Computed values

formula & symmetry & system & functional & remark & result \\
\hline
cubic ScPdCuSn & F$\bar{4}$3m & - & HSE12s+SOC & - & average DOS within approximately ±0.2 eV of the Fermi level 0.258 states/eV per atom; mean Fermi velocity ⟨v$_{F}$⟩ 6.510 10⁵ m/s \\
orthorhombic Li$_{2}$SiSe$_{3}$ & Imm2 & constrained to the Li$_{2}$GeSe$_{3}$ lattice & GGA-PBEsol & - & lowest optical phonon frequency at Γ (imaginary shown as negative) 51.33 cm⁻¹ \\
orthorhombic Ni$_{5}$Si & Cmmm & - & r²SCAN & - & lowest optical phonon frequency at Γ (imaginary shown as negative) 184.2 cm⁻¹ \\
CuInTe2 & I-42d & -1% uniaxial strain along [100] & SCAN+rVV10 & - & strain energy 0.474 meV atom⁻¹; uniaxial stress (+ tensile, − compressive) -0.390 GPa \\
KNaHfF6 & P312 & - & GGA-PBEsol & - & compression modulus 21 GPa \\
orthorhombic NbB$_{4}$ & Immm & constrained to the CrB$_{4}$ lattice & HSE & - & lowest optical phonon frequency at Γ (imaginary shown as negative) 431.9 cm⁻¹ \\
trigonal HfSSe & P3m1 & - & HSE12s & - & calculated band gap 1.03 eV \\
trigonal palladium dioxide & P$\bar{3}$m1 & - & rVV10 & doubtful: it relaxed to a cell whose proportions differ from the given one's by over 8% & enthalpy of formation -0.50 eV/atom \\